* cubic AlNi in No. 221, step edge parallel to [001] between (110) terraces, stepped (320) surface, 10.1 Å terraces separated by unreconstructed monolayer-high steps, edge termination favored by PBEsol at the middle of the chemical potential range, least coordinated site Al with 8 neighbors, 0.5 Al atoms per period above the bulk-plus-terrace count: LDA on rescaled PBEsol geometries (remark: the same calculation in r2SCAN+rVV10 missed its lab check) ledge energy per edge period with μ at the mean of its pure-element bounds 275 meV, step line energy at the midpoint of the chemical potential range bounded by the pure elements 96.9 meV/Å, step energy per repeat unit under Ni-rich conditions (Δμ_Ni = 0 relative to elemental Ni) 630 meV, step energy per repeat unit under Al-rich conditions (Δμ_Al = 0 relative to elemental Al) -80 meV
* Gd-substituted wurtzite GaN (33.3% cation-site substitution), (0001) growth plane, +1% biaxial strain, disorder represented by a single quasi-random Ga32Gd16N48 supercell: DFT (LDA) (remark: not checked against measurements) static relative permittivity εr normal to c at constant strain 12.42, εzz (static, z ∥ c) at constant strain 16.09
* MeSH adsorbed on α-cristobalite SiO2(101) with 2.4 OSiMe3 and 2.4 OH per nm², molecular adsorption, coverage 0.61 nm⁻²: r2SCAN+rVV10 (remark: distant slab atoms move, so it may depend on the cell's size; one of several forms of this termination) minimum H-bond length, surface O-H···S (H···acceptor distance) 2.26 Å, largest Δr(S–H) upon adsorption 0.005 Å, largest Δr(S–C) upon adsorption 0.002 Å, largest Δr(C–H) upon adsorption 0.000 Å
* β-Ga2O3 in No. 12, magnesium-on-gallium substitution complexed with a nitrogen-on-oxygen substitution (Mg_Ga–N_O), lowest-energy configuration for each charge state: DFT-HSE06 (remark: the supercell may bias an open shell's anisotropy; not checked against measurements) minimum principal component of the elastic dipole tensor, charge state +3, Fermi level at the valence band maximum (positive for expansion) 5.9 eV, middle of the three eigenvalues of the elastic dipole P, charge state q = +3, Fermi level pinned at the VBM, P > 0 for expansion 16.3 eV, largest principal value of the elastic dipole tensor in charge state +3 with the Fermi level at the VBM (positive for lattice expansion) 23.3 eV
* Mo(110) (clean surface), Si atom (bonded to 2 H, and to 3 Mo of the surface) of intact adsorbed SiH4, surface concentration Γ = 0.89 nm⁻²: r2SCAN ΔSCF on r2SCAN+rVV10 geometries (remark: not checked against measurements; partly dissociated, with a bond stretched by over 18%; at best metastable, as a reacted form is lower) Si 2p3/2 chemical shift from silicon bonded to 4 H in the free SiH4 molecule, vacuum-referenced by adding the adsorbate-free surface's work function -2.38 eV, Si 2p3/2 BE shift due to initial-state effects, relative to Si with bonds to 4 H in SiH4 vapor, with the adsorbate-free surface's WF added 1.22 eV, relaxation contribution to the Si 2p3/2 chemical shift relative to Si bonded to 4 H in the free SiH4 molecule, after addition of the adsorbate-free substrate's work function -3.60 eV
* InGaZnO4 in P2/m, vacancy of Ga, Ga and Zn ordered in rows, charge -2, spin 1/2, about Cs symmetry, nucleus: O with 3 In at 2.09 to 2.10 Å, 3.22 Å from the atom with the most spin: DFT-HSE06 (remark: this charge is never the stable one; a lower, rearranged state exists; the state is in doubt) principal component of A(¹⁷O) with the smallest absolute value -1.39 MHz, ¹⁷O principal hyperfine coupling constant (middle by magnitude) -1.44 MHz, oxygen-17 hyperfine interaction tensor eigenvalue farthest from zero -11.9 MHz, core-polarization contribution to the ¹⁷O isotropic hyperfine coupling constant 2.81 MHz
* the gas-phase reaction Cu(hfac)(PEt3) → Cu(hfac) + PEt3, hfac: hexafluoroacetylacetonato: ωB97M(2)//PBE0-D3(BJ) (remark: this method missed its lab check) reaction enthalpy for bond cleavage at 298 K 219.6 kJ/mol
* 4-atom Mn cluster on the bare AlN(10-10) surface, lowest-lying isomer found, unreacted with the support: rev-vdW-DF2 (remark: the same calculation in r2SCAN+rVV10 missed its lab check; its magnetic state differs between methods; the flat form isn't level) per-atom dissociation energy of the supported cluster into isolated adatoms 0.44 eV, reaction energy for cluster(N) → cluster(N−1) + isolated adatom, all adsorbed 0.76 eV, average energy per atom needed to remove all atoms of the cluster from the surface to vacuum as free atoms 2.54 eV, fragmentation energy into adsorbed clusters of 2 and 2 atoms 0.60 eV
* Ta2N in P-31m, Al migration by the vacancy mechanism, on Ta's site, paired with a vacancy of Ta: HSE06 on r2SCAN geometries (remark: not checked against measurements; a hybrid on so coarse a k-mesh is unreliable in a metal; activation energies built on it missed their lab check) barrier to migration parallel to the (001) plane 3.72 eV
* amorphous GaZnO_x (Ga/Zn = 1/1), Zn atom (bonded to 4 O at 1.91 to 2.02 Å), pristine structure from quench run 2: HSE06 on r2SCAN geometries (remark: such values missed their lab check; a learned potential made the glass) C_Q (e²qQ/h) of ⁶⁷Zn 21.1 MHz
* monoclinic HfO2 in P21/c, Y on Hf's site, charge -1, no free-carrier scattering, 1e20 defects/cm³, axes a < b < c: r2SCAN + T-matrix and Boltzmann transport (remark: this method missed its lab check on dopants that give free carriers; the defect's scattering is probably a little low; the host's anharmonic force constants fit less well than usual) lattice thermal conductivity κ_lat in the [100] direction at 300 K 12.4 W/(m K), lattice thermal conductivity along the b axis at 300 K 13.7 W/(m K), lattice thermal conductivity κL along c* at 300 K 10.5 W/(m K)
* gas-phase reaction SbCl2(NCO) → SbCl2 + NCO: CCSD(T)//PBE0-D3(BJ) (remark: not checked against measurements) reaction enthalpy for bond cleavage at 298 K 324.5 kJ/mol
* the reaction Ni(CH3CH(CH3)NC(CH2)NCH(CH3)CH3)(iPr-amd)* → Ni(iPr-amd)* + CH3CH(CH3)NC(CH2)NCH(CH3)CH3* on Si-terminated NiSi2(111), iPr-amd: N,N'-diisopropylacetamidinate: harmonic transition-state theory on RPBE//rev-vdW-DF2 (remark: close to its periodic image, so may depend on the cell's size) lg(k_fwd/s⁻¹) at 200 °C 11.8, lg(k_fwd/s⁻¹) at 300 °C 12.0, lg(k_fwd/s⁻¹) at 400 °C 12.1, log10 kb (s⁻¹ per site, unit coverages) at 300 °C -7.4
* bare Cu(111), reaction Ru(EtCp)2 → C14H17Ru* + H* (by C-H scission; Ru(EtCp)2 = bis(ethylcyclopentadienyl)ruthenium) at a full inhibitor layer of benzotriazole (bound by benzotriazole → C6H4N3* + ½ H2; 4.7 per nm²), less one molecule per cell,, 1.48 nm² cell, gas at 10 Pa: transition-state theory on rev-vdW-DF2//r2SCAN+rVV10 (remark: not checked against measurements; assumes that the H is carried off; the inhibitors move aside, over an unknown barrier; with estimated vibrations) log10 of the net turnover frequency in s⁻¹ at 150 °C, neglecting competing reactions -25.3, log10 of the net turnover frequency in s⁻¹ at 250 °C, neglecting competing reactions -20.6, log10 of the net turnover frequency in s⁻¹ at 350 °C, neglecting competing reactions -17.3
* the reaction Ti(HI)NI3* → TiNI3* + HI* on N/Ti-terminated TiN(100): optB88-vdW//rev-vdW-DF2 (remark: the same calculation in rev-vdW-DF2 missed its lab check; no saddle was found on the path) energy of the highest point on the proposed path relative to the adsorbed reactant 0.13 eV
* the gas-phase reaction ZnH(OEt) → Zn(OEt) + H: r2SCAN-D4//PBE0-D3(BJ) reaction enthalpy for bond cleavage at 298 K 331.9 kJ/mol
* Si, tellurium at a substitutional site complexed with a monovacancy (Te_Si–Va_Si), charge +1, spin 1/2, about Cs symmetry, nucleus: Si with 3 Si at 2.35 to 2.48 Å, 3.7 Å from the atom with the most spin, mean of 2 alike: DFT-HSE06 site spin magnetisation (Voronoi-cell integration) 0.027 electrons, integrated s spin density inside the atomic PAW sphere 0.003 electrons, spin-up minus spin-down p occupation in the atom's PAW sphere 0.004 electrons, integrated d spin density inside the atomic PAW sphere 0.002 electrons
* Y-substituted wurtzite GaN (33.3% cation-site substitution), (0001) film, biaxial strain ε = -3%, one Ga32Y16N48 quasirandom cell, no domain walls: DFT (LDA) (remark: not checked against measurements) stress-form piezoelectric constant (e33) 1.04 C m⁻², stress-form piezoelectric constant (e31) -0.86 C m⁻², stress-form piezoelectric constant (e15) -0.72 C m⁻², effective piezoelectric stress coefficient e31,f of a clamped film -1.37 C m⁻²
* Al in place of Hf at the 180° domain wall on (010) in polar orthorhombic (Pca21) HfO2, with the tetragonal pattern reversed and the polar layers in register, which is locally Pbca, at -2% biaxial strain across the polar axis, charge -1, defect at (0, 0, 0) of the non-polar parent's cell, one defect per 52 Å² of wall, wall moving with oxygen crossing the cation plane: r2SCAN on r2SCAN+rVV10 geometries (remark: not checked against measurements) domain-wall motion barrier without the defect, for the same wall area 0.758 eV
* isolated Al2O3(100) slab of 4 cation layers built from the θ phase (C2/m), 11.8 x 2.9 x 5.6 Å reference cell for hkl, uncovered surfaces: HSE06 on r2SCAN+rVV10 geometries (remark: not checked against measurements; the k-mesh can miss a band edge) VBM depth below the mean vacuum level of the two faces 8.01 eV, electron affinity referenced to the mean vacuum level of the two surfaces 1.79 eV, calculated energy gap (counting any surface states) 6.23 eV
* OH elimination from gaseous RuO2(OH)⁺ yielding RuO2⁺: ωB97M-V//ωB97X-D3(BJ) (remark: not checked against measurements) ΔE of dissociation at 0 K 2.95 eV
* amorphous InGaO_x (In/Ga = 1/2), O atom (bonded to 3 Ga; 3.38 Å from the defect) at interstitial H (charge +1; as a hydroxyl; nearest metals Ga at 2.3 Å, In at 2.5 Å, Ga at 2.7 Å, Ga at 2.8 Å and In at 3.1 Å): DFT-r2SCAN (remark: not checked against measurements; a learned potential made the glass; without the cell's charged background, about 0.2 eV higher per unit of positive charge; with the core hole its sign may differ) ΔEB(O 1s, initial state) with respect to the pristine-film O average -0.03 eV, O 1s BE shift (initial state only, same atom, defective minus pristine) 0.03 eV
* bare Pt(111) slab, reaction Hf(MeCp)2Me2 → Hf(MeCp)2Me* + Me* (Hf(MeCp)2Me2 = dimethylbis(methylcyclopentadienyl)hafnium), lateral cell area 1.07 nm², under 10 Pa of gas: transition-state theory on r2SCAN+rVV10 (remark: this method missed its lab check on sticking probabilities; a lower, reacted state exists; its electronic state is in doubt; with estimated vibrations) log10 of the net turnover frequency in s⁻¹ at 150 °C, neglecting competing reactions 4.1, log10 of the net turnover frequency in s⁻¹ at 250 °C, neglecting competing reactions 4.1, log10 of the net turnover frequency in s⁻¹ at 350 °C, neglecting competing reactions 4.0, log10 of the net turnover frequency in s⁻¹ at 450 °C, neglecting competing reactions 4.0
* elementary step CH3C(C)CH* + O* → CH2C(C)CH* + OH* on Ru(10-15): RPBE//rev-vdW-DF2 barrier height from the separately adsorbed reactants 1.60 eV